First-principles data

rev-vdW-DF2//r2SCAN+rVV10 gives the etch step (*Si)2SiI2 → the surface without it + SiI2(g) (SiI2 leaving; once the site has reacted with 1 HI) on (111) surface of silicon with every outermost atom terminated by a single hydrogen atom (1.15 nm² slab model) (remark: r2SCAN+rVV10 missed its lab check on barriers; the product is barely a minimum; the saddle may be that of another motion) a reverse barrier from the adsorbed products of 0.01 eV. RPBE//r2SCAN+rVV10 gives the etch step (*O)3Si(CH3) + Cl(g) → (*O)3Si(CH2•) + HCl(g) (Cl• taking H) on OH-terminated SiO$_2$(101) (α-cristobalite, single silanols, 4.9 OH nm⁻²) (1.63 nm² slab model) (remark: r2SCAN+rVV10 missed its lab check on barriers; semilocal DFT tends to lower or remove radicals' barriers; the product is barely a minimum) a reverse barrier from the adsorbed products of 0.02 eV. rev-vdW-DF2//r2SCAN+rVV10 predicts that the reaction C3H8(g) → CH(CH3)2* + H* (dissociative adsorption; CH(CH3)2 goes to the In adatom and H to the In rest atom) at an adatom and the nearest rest atom (bare In and bare In) on clean InN(0001)-2×2 with In adatoms (1.30 nm² cell) (remark: r2SCAN+rVV10 missed its lab check on barriers; the path was followed in a higher electronic state) has a reverse reaction barrier of 1.32 eV. HSE06-D3(BJ)//r2SCAN+rVV10 predicts that the etch step Cl2(g) → Cl (on a further Ge) + Cl (on a further Ge), with the surface's Ge-Ge and Ge-Ge parted, and Ge-F formed (the first reaction of Cl2 near the Ge-Ge back bond of (*Ge)GeF3; once the site has reacted with 2 F2) on mono-F-terminated Ge(111), one F per top-layer Ge (A = 1.25 nm² per surface cell) (remark: r2SCAN+rVV10 missed its lab check on barriers; a ligand bridges two atoms, which the equation doesn't show; an adsorbed atom starts beneath the surface; another bond may react more easily) has an E$_a$,rev of 1.92 eV. rev-vdW-DF2//r2SCAN+rVV10 predicts that the ligand transfer F* + SiHCl(CH3)2 → Cl* + SiHF(CH3)2, which hands Cl to a top Pb atom (originally bonded to 7 F) on β-PbF2(111) (1.35 nm² cell) (remark: r2SCAN+rVV10 missed its lab check on barriers; may include a rearrangement of the surface) has a reverse barrier from the adsorbed products of 0.97 eV. rev-vdW-DF2//r2SCAN+rVV10 gives the reaction NH2* + H2S → SH* + NH3 (surface group's replacement) on amorphous Si2N2O with 1.7 NH2, 3.4 OH and 3.4 NH per nm² (1.18 nm² cell) (remark: not checked against measurements; a higher saddle may lie on the way; its edge-sharing tetrahedra may be unusually reactive; one patch of a glass that a learned potential made; the by-product is still bonded) a reverse barrier from the adsorbed products of 0.19 eV. r2SCAN+rVV10 gives a Ge dangling bond (backed by three Ge) near the interface of HfO2 on Ge(001) (0.6 Å into the Ge from interface 1, the upper (001) face of Ge against HfO2, total charge 0, reaction: Ge• + HCl → Ge-Cl + H) (remark: one path at one site in one model; the released atom ends up bonded, not free; an end point may not be fully relaxed; more than one step, with one saddle converged; not checked against measurements) an activation energy of the reverse reaction of 0.45 eV. RPBE gives near-interface O vacancy in Si$_4$O$_5$N$_2$/Si(001) (0.8 Å into the amorphous Si4O5N2 from interface 1, total charge 0, reaction: among the atoms of Si-Si + HF, a step that breaks F-H and forms Si-F and Si-H) (remark: one path at one site in one model; a more direct path may be much lower; an end point may not be fully relaxed; may include a change elsewhere in the stack; more than one step, with one saddle converged; the path dips below its end; the products have a lower arrangement; not checked against measurements) an activation energy of the reverse reaction of 2.90 eV. r2SCAN+rVV10 predicts that the Si dangling bond with one back bond each to Ge, O and Si near the SiO$_2$/Si$_{0.5}$Ge$_{0.5}$(001) interface (Si$_{0.5}$Ge$_{0.5}$ strained to Si) (0.7 Å into the Si0.5Ge0.5 from interface 2, total charge 0, reaction: Si• + H2O → Si-OH + H) (remark: one path at one site in one model; the released atom ends up bonded, not free; the bonds that change differ from those named; only one step of a longer route, starting from an intermediate; not checked against measurements) has an activation energy of the reverse reaction of 0.83 eV. rev-vdW-DF2//r2SCAN+rVV10 predicts that the reaction N-H* + N-SiHCl2* → (N)2SiHCl* + HCl (later ligand exchange; following N-H* + SiHCl3 → N-SiHCl2* + HCl; the grafted Si is bonded to one NH of the surface) on (0001) surface of β-Si$_3$N$_4$ covered by 6.0 NH$_2$ and 6.0 NH per nm² (lateral cell area of 1.50 nm²) (remark: r2SCAN+rVV10 missed its lab check on barriers; a higher saddle may lie on the way; the saddle covers only a later part of the step; the saddle covers only part of the step) has a reverse barrier from the adsorbed products of 0.29 eV. r2SCAN predicts that a regular Hf-O bond near the interface of orthorhombic Hf$_{0.5}$Zr$_{0.5}$O$_2$(100) on amorphous SiO$_2$ (0.2 Å into the orthorhombic Hf0.5Zr0.5O2 from interface 1, total charge 0, reaction: among the atoms of Hf-O + HF, a step that breaks Zr-O, Hf-O, Hf-O, Hf-O, Si-O and F-H and forms Zr-O, Hf-O, Hf-O, Si-F and O-H) (remark: one path at one site in one model; a more direct path may be much lower; an end point may not be fully relaxed; the path dips below its end; not checked against measurements) has an activation energy of the reverse reaction of 1.54 eV. r2SCAN+rVV10 predicts that the reaction O-H* + SiH2(NEt2)2 → O-SiH2(NEt2)* + HNEt2 (first ligand exchange) on hydroxylated wurtzite ZnO(10$\bar{1}$0) with 3.0 terminal OH, 3.0 bridging OH and 3.0 H$_2$O per nm² (lateral cell area of 1.34 nm²) (remark: this method missed its lab check on barriers; a higher saddle may lie on the way; a lower path may exist; crowded by its periodic images; the by-product is still bonded) has a reverse barrier from the adsorbed products of 0.15 eV. ωB97M-V//r2SCAN+rVV10 gives the etch step *TiF + *O + HF(g) + H2O(g) → *TiF-F + *O-H + H2O(g) (HF splitting its H-F bond over TiF and O, with H2O as the proton's relay) on TiO$_2$(110) (rutile, fluorinated, terminal F: 5.2 nm⁻², bridging F: 5.2 nm⁻²) (A = 1.15 nm² per surface cell) (remark: not checked against measurements; a higher saddle may lie on the way; sensitive to the slab's thickness; the product is barely a minimum; the saddle covers only a later part of the step; the saddle covers only part of the step; the surface is metastable, as it has a lower form) a reverse barrier from the adsorbed products of 0.06 eV. rev-vdW-DF2//r2SCAN+rVV10 predicts that the etch step *SbH2 + *SbH → *Sb + SbH3(g) (SbH3 forming from SbH2 and a neighbouring SbH; once the site has reacted with 3 HCl) on (110) face of GaSb with no preadsorbed species (1.58 nm² slab model) (remark: not checked against measurements; other bonds change too; the initial surface may have a lower form; the path doesn't form the gaseous product) has a reverse barrier from the adsorbed products of 0.31 eV. HSE06-D3(BJ)//r2SCAN+rVV10 predicts that the etch step *PH2 + *PH → *P + PH3(g) (PH3 forming from PH2 and a neighbouring PH; once the site has reacted with 3 HBr) on (110)-oriented InP with a clean surface (A = 1.47 nm² per surface cell) (remark: not checked against measurements; a higher saddle may lie on the way; the initial surface may have a lower form; the reference surface relaxed to a lower form; the saddle covers only a later part of the step; the saddle covers only part of the step) has a reverse barrier from the adsorbed products of 0.28 eV. HSE06-D3(BJ)//r2SCAN+rVV10 gives the ligand transfer F* + BCl3 → Cl* + BFCl2, which hands Cl to a top Sc atom (originally bonded to 5 F; already with 2 Cl in place of as many F) on 5-fold site on the ScF$_3$(100) surface (A = 1.62 nm² per surface cell) (remark: r2SCAN+rVV10 missed its lab check on barriers; a higher saddle may lie on the way; other bonds change too; the saddle covers only a later part of the step; the saddle covers only part of the step) a reverse barrier from the adsorbed products of 0.97 eV. r2SCAN gives an As dangling bond backed by two Ga and one As, near the Al$_2$O$_3$/As-terminated GaAs(001) interface (1.2 Å into the GaAs from interface 1, the upper As-terminated (001) face of GaAs against Al2O3, total charge 0, reaction: As• + HF → As-F + H) (remark: one path at one site in one model; the released atom ends up bonded, not free; an end point may not be fully relaxed; more than one step, with one saddle converged; not checked against measurements) an activation energy of the reverse reaction of 0.98 eV. RPBE gives a Ga dangling bond back-bonded to three N atoms near the interface of SiO$_2$ on the polar faces of GaN (0.7 Å into the GaN from interface 1, the Ga face, (0001), of GaN against SiO2, total charge 0, reaction: among the atoms of Ga-F + H2O, a step that breaks Ga-O, Ga-F and O-H and forms Ga-O, Ga-O and F-H) (remark: one path at one site in one model; a more direct path may be much lower; an end point may not be fully relaxed; may include a change elsewhere in the stack; the path dips below its end; not checked against measurements) an activation energy of the reverse reaction of 0.10 eV. r2SCAN predicts that Si dangling bond with mixed Ge/O/Si backbonding near the interface of a HfO$_2$/SiO$_2$ stack on Si$_{0.75}$Ge$_{0.25}$(001) pseudomorphic to Si (0.6 Å into the Si0.75Ge0.25 from interface 1, the upper (001) face of Si0.75Ge0.25 against SiO2, total charge +1, reaction: Si-H → H in one of that atom's back bonds) (remark: one path at one site in one model; the end is hardly a minimum; the same calculation in HSE06 missed its lab check) has an activation energy of the reverse reaction of 0.00 eV. r2SCAN+rVV10 gives a Ge dangling bond (backed by two Si and one Ge) near the interface of SiO2 on relaxed Si0.25Ge0.75(001) (0.9 Å into the Si0.25Ge0.75 from interface 1, total charge 0, reaction: Ge• + HF → Ge-F + H) (remark: one path at one site in one model; the released atom ends up bonded, not free; an end point may not be fully relaxed; the products have a lower arrangement; not checked against measurements) an activation energy of the reverse reaction of 0.93 eV and a ΔE$_{rxn}$ of 0.24 eV. rev-vdW-DF2//r2SCAN+rVV10 predicts that the etch step *La + *OH + HF(g) → *La-F + H2O(g) (HF turning OH into H2O) on hydroxylated hexagonal La2O3(0001), with 10.0 OH per nm² (1.20 nm² slab model) (remark: not checked against measurements; a higher saddle may lie on the way; the saddle covers only a later part of the step; the saddle covers only part of the step; the surface has many forms, and lower ones may exist; the surface is metastable, as it has a lower form) has a reverse barrier from the adsorbed products of 0.09 eV.